| crystal | space group | functional | remark | E_form [eV atom⁻¹] |
|---|---|---|---|---|
| YHBr2 | P63/mmc | rSCAN | doubtful: it includes the strain energy of another functional's geometry | -1.8 |
| Y6Si3Te2S | C2/m | optB88-vdW | doubtful: it includes the strain energy of another functional's geometry | -1.2 |
| RuPt | P-6m2 | RPA@r²SCAN | - | 0.1 |
| Zr5Ag | P4/mmm | MS-PBEl | - | -0.1 |
| Zr3BN | R32 | SevenNet-0 (machine-learned potential) | - | -1.0 |
| VTaNbC3 | P-3m1 | hybrid DFT (HSE06) | - | -0.6 |
| Ba2CaB2SeS5 | Cm | DFT (r2SCAN) | - | -1.6 |
| B4AsP3 | P6_3mc | DFT (r2SCAN) | - | -0.4 |
| LiSO3F | C2/m | SevenNet-l3i5+D3(BJ) (machine-learned potential) | - | -1.9 |
| Tl2HgTe2 | P2_1/m | DFT (PBEsol) | - | -0.1 |
| chalcopyrite BeSiN2 | I-42d | TPSS | - | -1.3 |
| Mg2CaI6 | C2/m | optPBE-vdW | - | -1.6 |
| NiAl4 | R-3m | RPA@PBEsol | doubtful: it includes the strain energy of another functional's geometry | -0.2 |
| ordered Cd0.25Hg0.5Zn0.25S | Amm2 | MACE-MPA-0 (machine-learned potential) | - | -0.4 |
| Ti6Mn3TlIn2 | Cmmm | hybrid DFT (HSE06) | - | 0.1 |
| Ir2AsPO8 | Imm2 | rMS-RPBEl | - | -0.8 |
| ordered In1.5Al0.5O3 | R3 | DFT (PBEsol) | - | -2.0 |
| LaRh2B2C | I4/mmm | r²SCAN+D3(BJ)-ATM | - | -0.7 |
| TiW2 | Fd-3m | DFT (r2SCAN) | - | 0.0 |
| Sc2WB6 | P6/mmm | DFT (r2SCAN) | - | -0.8 |
| Zr4AgCu | P4/mmm | DFT (r2SCAN) | - | -0.1 |
| HfZrW2V4Ge4 | I4mm | DFT-LDA | - | -0.4 |
| Ta3Au | Cmmm | PET-OMAD-S (machine-learned potential) | - | -0.1 |
| CGeSi4 | Cm | hybrid DFT (HSE06) | doubtful: it includes the strain energy of another functional's geometry | 0.2 |